InGaZnO4 (amorphous, surface OH: 6.9 nm⁻²), band of the skeletal bend at Al bonded to four O (mixed with the Ga-O stretch of O bonded to Al, Ga and Zn; the higher in wavenumber of 2 such; one mode per cell) at the reacting site after the step O-AlMe(OiPr)* + H2O → O-Al(OH)(OiPr)* + CH4 (earlier: AlMe2(OiPr) monomer binds at O-H and loses Me as CH4), in-plane cell area of 1.2 nm² by rev-vdW-DF2 (remark: such values missed their lab check in r2SCAN+rVV10; one small patch, and a learned potential made the glass; the product may have lower forms; less sure, as it couples to atoms that were held) => band position (harmonic approximation) 513 1/cm
a bilayer of boron phosphide on WSSe (S-W-Se from the bottom) in AbA Ba stacking, sites lettered from the bottom, anions in capitals, strained to a common lattice by rev-vdW-DF2 (remark: not checked against measurements) => potential step ΔV (upper minus lower vacuum) 790.3 mV, rigid-layer shear mode frequency 12.6 1/cm, interlayer breathing mode of rigid layers 52.0 1/cm
the gas-phase ligand exchange Ni(EtCp)2 + Al(CH3)3 → Ni(EtCp)(CH3) + Al(EtCp)(CH3)2 by transition-state theory with Eckart tunneling on ωB97M-V//ωB97X-D3(BJ) (remark: not checked against measurements) => base-10 logarithm of the high-pressure-limit probability of reaction per collision at 100 °C -14.0, base-10 logarithm of the high-pressure-limit probability of reaction per collision at 200 °C -10.9, base-10 logarithm of the high-pressure-limit probability of reaction per collision at 300 °C -9.6, base-10 logarithm of the high-pressure-limit probability of reaction per collision at 400 °C -9.1
β-Ga2O3 (C2/m), Ir on Ga's site, octahedral Ga site, neutral, 1e20 defects/cm³ by PBEsol (partly with r²SCAN force constants) + T-matrix and Boltzmann transport (remark: the same calculation in r2SCAN missed its lab check; the longest shear waves are probably too slow) => average phonon-defect scattering rate at 1 THz due to force-constant changes only 0.13 ns⁻¹
α-cristobalite SiO2(101) with 4.9 single silanols per nm², band of the bend of OH bonded to Si (mixed with the Si-O stretch of OH bonded to Si; motion of the slab's own bonds; the higher in wavenumber of 2 such; one mode per cell) at the reacting site before the step O-MoOCl3* + H2O → O-MoOCl2(OH)* + HCl (earlier: MoOCl4 binds at O-H and loses Cl as HCl), 1.6 nm² cell by DFT (PBEsol) (remark: not checked against measurements; rough, from few k-points) => IIR per cell (in-plane, x + y) 37 km/mol
diffusion of the pair of substitutional B and a vacancy on Si sites along the (103)[010] symmetric tilt grain boundary in C11b MoSi2 by DFT (PBEsol) (remark: not checked against measurements) => energy change on moving the defect from bulk MoSi2 to the boundary (negative if energetically favourable) -2.03 eV
O-vacancy defect near the HfO2(100) (orthorhombic)/SiO2 (amorphous) interface, 5.7 Å on the HfO2 (orthorhombic) side of interface 2, site bonded to 3 hafnium atoms by HSE06 hybrid DFT (remark: one site in one model) => net spin moment, q = +2 0.00 μ_B, R_min(Hf-Hf) across the vacancy (charge +2) 3.83 angstrom
wurtzite GaN (P63mc), B on Ga's site next to Zn on Ga's site, charge 0, spin 1/2, about C1 symmetry, nucleus: N with 4 Ga at 1.94 to 1.96 Å, 2.98 Å from the atom with the most spin by PBEsol on HSE06 geometries => ¹⁴N isotropic hyperfine coupling constant 4.38 MHz, axial part b of the ¹⁴N hyperfine interaction (A∥ = a_iso + 2b) 3.41 MHz, ¹⁴N quadrupole coupling constant e²qQ/h -0.19 MHz, atomic spin population (Voronoi partitioning) 0.065 electrons
WPt2 (Immm) by r²SCAN + spin-orbit coupling + Boltzmann transport (remark: the same calculation in r2SCAN missed its lab check) => ρa(295 K), phonon-limited 10.3 micro-ohm cm, b-axis phonon-limited resistivity at 295 K 22.5 micro-ohm cm, c-axis phonon-limited resistivity at 295 K 51.4 micro-ohm cm, directionally averaged electron-phonon resistivity at 295 K 18.7 micro-ohm cm
GaN, layered hexagonal, buckling suppressed by constraint, cation-site dopants Li (12.5%) and Si (25%), 0 GPa, Ga30Si12Li6N48 quasirandom supercell, single configuration by HSE06 on r²SCAN+rVV10 geometries (remark: not checked against measurements) => valence band offset relative to the wurtzite phase (anion-aligned) -0.38 eV, LUMO level relative to the wurtzite phase's LUMO, aligned at the anions -0.24 eV
amorphous indium gallium oxide with an atomic In:Ga ratio of 1:2, In atom (neighbours O at 2.02, 2.07, 2.28, 2.28, 2.32 and 2.56 Å; nearest metal In at 3.07 Å; 3.96 Å from the defect) at an O vacancy (charge +2; the missing O was bonded to 1 In and 3 Ga; nearest metals Ga at 1.8 Å, Ga at 2.3 Å, In at 2.8 Å, Ga at 3.2 Å and Ga at 3.5 Å) by r2SCAN meta-GGA (remark: not checked against measurements; a learned potential made the glass; without the cell's charged background, about 0.2 eV higher per unit of positive charge; with the core hole its sign may differ) => initial-state In 1s binding energy relative to the average for indium in the defect-free film 0.35 eV, initial-state indium 1s core-electron binding energy minus that of the same atom without the defect 0.39 eV
(001)-oriented polar orthorhombic Hf0.5Zr0.5O2 (space group Pca2_1) between short-circuited (110)-oriented tungsten electrodes, 8 cation planes thick, ordered alloy, bcc W strained to fit the film, abrupt single-domain model, polarization counted from cubic fluorite, with Mg in place of all the outermost cations and 1 O removed for each outermost cation at its top interface, polarized away from the top interface, planes counted from the interface that the polarization points away from by r²SCAN+rVV10 (remark: not checked against measurements; the film became distorted at an interface) => DOS at the Fermi level in cation layer 7 0.0092 per eV per cation, DOS at the Fermi level in cation layer 8 0.24 per eV per cation
SiH2I2* → SiHI2* + H* on δ-Ni2Si(100) (b < a < c), Ni-terminated, 5.7 Cl nm⁻² precoverage, in-plane cell area 1.05 nm² by harmonic transition-state theory on optB88-vdW//rev-vdW-DF2 (remark: the same calculation in rev-vdW-DF2 missed its lab check on clean surfaces' barriers) => base-10 logarithm of the per-site reverse rate constant in s⁻¹ at 300 °C and unit coverages 6.2, log10 of the unblocked reaction probability per gas-surface encounter at 300 °C (no blocking by the layer) 0.0
V_O near the Al2O3/GaSb(001) interface (Ga-terminated GaSb), 0.2 Å into the amorphous Al2O3 from interface 1, the upper cation-terminated (001) face of GaSb against Al2O3, total charge +1, reaction: H in the O vacancy → the vacancy + H on a nearby anion by r2SCAN meta-GGA (remark: one path at one site in one model; not checked against measurements) => forward energy barrier 1.85 eV
gas-phase dissociation Si(iBu)Cl3 → Si(iBu)Cl2 + Cl by CCSD(T)//ωB97X-D3(BJ) (remark: not checked against measurements) => BDE at 0 K 4.77 eV
N_O + H near the interface of amorphous HfO2 on amorphous InGa3Zn2O8, at a depth of 2.3 Å in amorphous InGa3Zn2O8 from interface 1 by r2SCAN meta-GGA (remark: one site in one model; a metastable level in HSE06; the glass itself may hold the carrier; the same calculation in HSE06 missed its lab check) => defect level (+2/+1) above EV of a-InGa3Zn2O8 1.08 eV, defect level (+1/0) above EV of a-InGa3Zn2O8 0.32 eV
the gas-phase reaction HfCp2Cl2 + cyclo[CH2SiH2CH2SiH2] → Hf(CH2SiH2CH2SiH2Cl)Cp2Cl, second reactant: a molecular model of a carbosilane ring of two Si; surface modeled: a low-k organosilicate by transition-state theory with Eckart tunneling on PW6B95-D3(BJ)//ωB97X-D3(BJ) (remark: not checked against measurements; another of the model's groups binds in the highest saddle, which may lie too low) => log10 k at 100 °C (high-pressure limit, k in cm³ molecule⁻¹ s⁻¹) -33.3, log10 k at 200 °C (high-pressure limit, k in cm³ molecule⁻¹ s⁻¹) -29.7, log10 k at 300 °C (high-pressure limit, k in cm³ molecule⁻¹ s⁻¹) -27.3, log10 k at 400 °C (high-pressure limit, k in cm³ molecule⁻¹ s⁻¹) -25.7
reaction Hf(CH3)2Cp2(g) + 3 H2(g) + 2 SiH4(g) → HfSi2(s) + 9/2 C2H4(g) + 3 CH4(g) by r²SCAN+rVV10//rev-vdW-DF2 (remark: this method missed its lab check, putting depositions too far uphill) => reaction energy (electronic) -2.56 eV, thermodynamic driving force as ΔG of reaction at 200 °C, each gas at 1 bar -3.10 eV, thermodynamic driving force as ΔG of reaction at 300 °C, each gas at 1 bar -3.39 eV, thermodynamic driving force as ΔG of reaction at 400 °C, each gas at 1 bar -3.66 eV
tantalum (Im-3m), Zn at an interstitial site (Zn_i) by r2SCAN meta-GGA => Bader charge on Zn -0.98 e, Zn magnetic moment 0 μ_B, trace of the relaxation volume tensor 20.8 Å³, shortest zinc-tantalum distance 2.33 angstrom
ordered Hf0.5Zr0.5O2 (Pc), C-H pair (C_O–H_i), at an O site coordinated by 2 Hf and 2 Zr (mean distance 2.19 Å), magnetic moment 1 μB in charge state 0 and 0 μB in charge state -1, metastable configuration in charge state 0 by DD-r²SCAN (remark: one charge is never the lowest (negative U); the host also self-traps holes; such values missed their lab check) => emission linewidth at 0 K for hole capture by the -1 charge state 0.50 eV
gaseous BaS, name: barium monosulfide by binary-encounter-Bethe (BEB) theory on G0W0 levels//ωB97X-D3(BJ) (remark: not checked against measurements; too low, as an outer core shell is left out) => electron-impact total ionization cross section (TICS) at 8 eV 4.32 Å², electron-impact total ionization cross section (TICS) at 10 eV 7.80 Å², electron-impact total ionization cross section (TICS) at 12 eV 10.4 Å², electron-impact total ionization cross section (TICS) at 15 eV 13.0 Å², electron-impact total ionization cross section (TICS) at 20 eV 15.6 Å², electron-impact total ionization cross section (TICS) at 30 eV 17.3 Å²
single Nb_Ru defect in the first atomic layer of Al/Ru-terminated RuAl(110) by rev-vdW-DF2 => height of the niobium atom over the uppermost atoms of the pristine surface -0.18 angstrom, off-site relaxation distance of niobium 0.16 angstrom, d_min(Nb–Ru) 2.58 angstrom, d_min(Nb–Al) 2.68 angstrom, Bader charge on Nb 0.61 e, maximum relaxation distance of any host atom 0.28 angstrom
OH-functionalized 4H-SiC(0001) with one group per top-layer Si atom, band of the bend of OH bonded to Si (5 modes per cell) at the reacting site after the step O-H* + MoO2Cl2 → O-MoO2Cl* + HCl, in-plane cell area of 1.0 nm² by r²SCAN+rVV10 (remark: an idealized termination; the product may have lower forms) => proportion of the band due to the named motion 73 %
cubic Y2O3 (Ia-3), F on O's site next to Zr on Y's site, charge -1, spin 1/2, on the Y site with 6 O at a mean 2.28 Å, about C1 symmetry, nucleus: Y with 6 O at 2.24 to 2.39 Å, 3.77 Å from the atom with the most spin by HSE06 hybrid DFT (remark: hardly checked against measurements for such a metal; the orbital term is left out, and may be large; the isotropic part lacks core polarization) => ⁸⁹Y hyperfine A-tensor eigenvalue of smallest magnitude -23.4 MHz, ⁸⁹Y hyperfine A-tensor eigenvalue of second-largest magnitude -24.3 MHz, ⁸⁹Y principal hyperfine coupling constant (largest in magnitude) -32.9 MHz